{"compound": "Sn3S4Se2", "system": "neutral Se on the Sn site (Se_Sn) (next to 5 S and 1 Se) in a sheet, 27-atom cell", "method": "r2SCAN meta-GGA", "ionisation energy [eV]": 6.50}
{"compound": "tetragonal Pd4SrSi2", "space_group": "P42/mnm", "system": "neutral interstitial B (B_i), 28-atom cell, from the pure elements", "method": "r2SCAN meta-GGA", "defect formation energy [eV]": 1.16}
{"compound": "orthorhombic AlIn2BP4", "space_group": "Amm2", "system": "Ga-on-Al substitution (Ga_Al), 1 in 4", "method": "B3LYP", "calculated widest band gap in the vicinity of the Fermi level [eV]": 1.397, "calculated E_LUMO − E_HOMO [eV]": 1.397}
{"compound": "monoclinic InAu3Y3Mg2", "space_group": "Cm", "system": "Pd-on-Au substitution (Pd_Au) (next to 2 In, 4 Mg and 3 Y), 1 in 9", "method": "r2SCAN meta-GGA", "cell parameter a [angstrom]": 7.639, "b [angstrom]": 13.05, "cell length c [angstrom]": 4.075, "average distance from the impurity site to the 9 nearest atoms [angstrom]": 2.858, "volume change per atom [%]": -0.428}
{"compound": "WMoS2Se2", "space_group": "P-6m2", "system": "V substituting for W (next to 6 S), 1 in 6", "method": "r2SCAN meta-GGA", "remark": "doubtful: it includes the strain energy of another functional's geometry", "substitution energy [eV]": -0.35}
{"compound": "rhombohedral ReKBr6", "space_group": "R-3", "system": "Ru-on-Re substitution (Ru_Re), 1 in 4", "method": "r2SCAN meta-GGA", "cell parameter a [angstrom]": 6.965, "cell length c [angstrom]": 18.83, "average distance from the impurity site to the 6 nearest atoms [angstrom]": 2.473, "volume change per atom [%]": -1.313}
{"compound": "orthorhombic PdNi2Fe2Mn2", "space_group": "Imm2", "method": "DFT (PBEsol)", "remark": "doubtful", "theoretical density [g/cm^3]": 9.557, "mean nearest-neighbour (NN) spacing [angstrom]": 2.408, "cell parameter a [angstrom]": 2.507, "b [angstrom]": 3.475, "cell length c [angstrom]": 17.76, "mean bond length at the Pd site for 11-fold coordination [angstrom]": 2.566}
{"compound": "SrPdTe", "space_group": "I41md", "system": "(110) surface, 9.4 Å film", "method": "optB88-vdW", "E_vac − E_CBM [eV]": 3.41}
{"compound": "orthorhombic Cd3Se2Te", "space_group": "Fdd2", "method": "HSE06 hybrid DFT", "calculated lowest direct bandgap [eV]": 1.387}
{"compound": "(100) tetragonal AgPdSrAs2 surface", "space_group": "P4/nmm", "system": "8.8 Å film", "method": "HSE06 hybrid DFT", "vacuum work function [eV]": 4.07}
{"compound": "monoclinic Re2WMoS4Te4", "space_group": "Cm", "method": "PET-OMat-S (machine-learned potential)", "remark": "doubtful: it includes the strain energy of another functional's geometry", "ΔH_f [eV per atom]": -0.31}
{"compound": "tetragonal GaMnGe", "space_group": "P4/nmm", "system": "Al-on-Ge substitution (Al_Ge), 1 in 8", "method": "HSE06 hybrid DFT", "remark": "doubtful", "substitution energy [eV]": -0.06}
{"compound": "monoclinic Ga2In4As3Sb3", "space_group": "Pm", "method": "DFT-LDA", "density of states within about 0.4 eV of the Fermi energy [states/eV per atom]": 0.081}
{"compound": "juangodoyite CuNa2C2O6", "space_group": "P21/c", "method": "HSE12s", "calculated E_LUMO − E_HOMO [eV]": 5.132, "largest single-site spin moment (m_max) [μ_B]": 0.811}
{"compound": "LuSi2NbO8", "space_group": "I-4", "system": "neutral Si vacancy (site 2 of 2), 48-atom cell", "method": "HSE06 hybrid DFT", "calculated E_LUMO − E_HOMO [eV]": 2.482, "total magnetization of the cell [μ_B]": 4, "largest single-site spin moment (m_max) [μ_B]": 0.793}
{"compound": "tetragonal Cd2GeSiP4", "space_group": "I-4", "system": "Sn-on-P substitution (Sn_P), 1 in 20", "method": "r2SCAN meta-GGA", "substitution energy [eV]": 1.85}